When RbPbSnH (space group P3m1) is calculated with r2SCAN+rVV10, the calculated band gap is 0.3 eV.